Computed values

HSE06+D3 gives trigonal Tl2O in P-3m1, No. 164 a highest Γ-point phonon frequency without LO–TO splitting (HSE06) of 298 cm⁻¹, a HSE06 intensity of the strongest IR band as a share of the total IR intensity of 52 %, an IR intensity of the strongest mode (HSE06) of 1158 km/mol per formula unit and a volume-normalised total infrared band strength at the HSE06 level of 33.58 km/mol per Å³.
r2SCAN predicts that monoclinic Al3Te5 (001) in P21/c, No. 14 has a surface energy of 0.31 J m-2.
r2SCAN gives orthorhombic Zn2Si5O12 in P212121, No. 19 a bulk modulus K of 38 GPa.
r2SCAN gives rhombohedral Ga3GeAs3 in R3, No. 146 a formation energy from the elements of -0.35 eV/atom.
r2SCAN+U predicts that triclinic Ni2NaKO4 in P1, No. 1 has a maximum local moment m_max of 0.92 μ_B, a net magnetization of 0.00 T and a lowest energy among non-FM spin configurations, referenced to FM of -19 meV per magnetic atom.
r2SCAN+rVV10 gives rhombohedral GaInMgTe2Se2 in R3m, No. 160 a V/N of 28.6 Å3/atom.
Boltzmann equation in r2SCAN predicts that rhombohedral Nb3TiO6 in R-3, No. 148 (temperature: 300) has a Tr(κ_L)/3 at 300 K from DFT (r2SCAN) and the Boltzmann transport equation of 12.11 W/m-K, a worst-direction phonon thermal conductivity k_ph at 300 K (Boltzmann transport, r2SCAN) of 11.42 W/m-K, an anisotropy factor κ_lat(max)/κ_lat(min) at T = 300 K from the BTE with the r2SCAN meta-GGA of 1.18, a r2SCAN Boltzmann-equation mean phonon linewidth relative to frequency at 300 K of 1.17 % and a coherence fraction κ_C/(κ_P + κ_C) at 300 K from r2SCAN BTE calculations of 2.67 %.
r2SCAN predicts that orthorhombic ReWB (233) in Ima2, No. 46 has a surface energy of 3.16 J m-2.
r2SCAN+U gives tetragonal W4Si3O16 in P-4, No. 81 a V/N of 21.7 Å3/atom.
r2SCAN predicts that orthorhombic V2CaSrO6 in Pmn21, No. 31 (wavelength: 633, thickness: 10) has a 633 nm reflectivity contrast between light polarizations of 0 points, an average C_abs/V of a small sphere in water (λ = 400–700 nm) of 2.2 μm² per μm³, an average C_abs/V of a small sphere in water (λ = 700–1350 nm) of 21.4 μm² per μm³ and a mean imaginary relative permittivity ε″ due to interband transitions in the 800–2500 nm range of 1.2.
r2SCAN predicts that Cs2InAlSe4 in C2/c has a volumetric mass density of 4.39 g/cm^3, a decomposition energy (negative if stable) of 5 meV/atom and a cohesive energy of 3.46 eV/atom.
r2SCAN gives triclinic V4RhCr3Ca8O24 in P-1, No. 2 a formation energy from the elements of -2.82 eV/atom.